Simulation summary

formula, space group, system, observed, method, remark, surface energy [J/m²]
AgZnGa(110) surface, I4mm, 12.2 Å film, -, HSE, doubtful: it includes the strain energy of another functional's geometry, 0.42
Ir₂CoPt(11-20) surface, R3m, 6.7 Å film, -, HSE, doubtful: it includes the strain energy of another functional's geometry, 2.54
Ta₂NbWC₄(11-20) surface, R3m, 4.7 Å film, -, HSE, doubtful: it includes the strain energy of another functional's geometry, 3.36
ScNbC₂(11-20) surface, P6₃/mmc, 6.4 Å film, -, HSE, doubtful: it includes the strain energy of another functional's geometry, 2.66
BaAu₂SiSe₄(001) surface, I222, 4.1 Å film, -, GGA-PBEsol, -, 0.31
Pd₃PtGe₂(001) surface, C2/c, 7.6 Å film, -, HSEsol, doubtful: it includes the strain energy of another functional's geometry, 1.45
MgGa₂(110) surface, I4/mmm, 8.6 Å film, -, r2SCAN+SOC, -, 0.56
Ta3B2, P4/mbm, "(101) surface, 7.2 Å film", -, r²SCAN, -, 3.81
B19 TiPt(110) surface, -, 8.2 Å film, -, r2SCAN+SOC, doubtful: it includes the strain energy of another functional's geometry, 2.06
Cs₂GeCl₅Br(100) surface, I4mm, 14.7 Å film, -, LDA, doubtful: it includes the strain energy of another functional's geometry, 0.14
BeTl₂GeTe₄(001) surface, I-42m, 16.4 Å film, -, r²SCAN, -, 0.52
B8 MgTe(11-20) surface, -, 8.4 Å film, -, HSE, -, 0.23
PtPdNi2, R-3m, "(11-20) surface, 4.0 Å film", -, EAM (force field), -, 2.05
face-centered cubic Pd(111) surface, -, 8.9 Å film, "Pd (fcc, Fm-3m): mean surface energy 2.1 J/m²", LDA, doubtful: it includes the strain energy of another functional's geometry, 1.90
Sc₅Ru₄Rh(110) surface, P4/mmm, 4.5 Å film, -, HISS, doubtful: it includes the strain energy of another functional's geometry, 2.19
MnAuAg, I4mm, "(100) surface, 6.6 Å film", -, SevenNet-0 (machine-learned potential), -, 1.13